DFT results

HgZn4Se2S2Te (#6) | PBE0 | calculated band gap 0.77 eV
Ba3SrO4 (Cmmm), S substituting for O (next to 4 Ba and 2 Sr), 12.5% S | HSE06 | lattice constant a 7.863 Å | lattice constant b 11.18 Å | lattice constant c 3.935 Å | mean distance from the doped site to its 6 nearest neighbours 2.920 Å | change in volume per atom 7.191 %
Sc4C2SbTe (P-6m2) | PBEsol | bulk modulus 107 GPa
Zr2Ge, (101) film, about 10 Å thick | HSE06 (remark: doubtful: this k-mesh is coarse for a metal) | work function 3.37 eV